[HSE12] 1T-VS2 (P-3m1), +3.38% shear strain between [11-20] and [0001]: total magnetic moment per atom = 0.33 Bohr magnetons per atom